DFT results

BaCuSi$_{2}$ (space group Cmcm, #63)
functional: DFT (PBEsol)
E$_{form}$: -0.33 eV atom⁻¹